Calculated properties

Task: estimate the r2SCAN shifted to the HSE06 gap result for AlMgNaO12S3 (R3c, rhombohedral).
Answer: ordinary index n_o at 589 nm (E ⊥ c) 1.55 and real part of the refractive index for E ∥ c at 589 nm 1.57

Q: What does r2SCAN+U shifted to the HSE06 gap give for Cs2F8RbU (I-4m2, tetragonal)?
A: The ordinary index n_o at 589 nm (E ⊥ c) is 1.53 and the real part of the refractive index for E ∥ c at 589 nm is 1.52.

Q: What does r2SCAN+rVV10 shifted to the HSE06 gap give for C2HCl5 (P2_1/c, monoclinic)?
A: The n(589 nm) at 28° from the a axis is 1.65, the principal refractive index at 589 nm (axis inclined 47° to c) is 1.78 and the index of refraction for b-polarized light (589 nm) is 1.80.

Task: estimate the r2SCAN+rVV10 shifted to the HSE06 gap result for C9H16N2O4S (P2_1, monoclinic).
Answer: n(589 nm) at 28° from the a axis 1.61, index of refraction for b-polarized light (589 nm) 1.66 and principal refractive index at 589 nm (axis inclined 26° to c) 1.70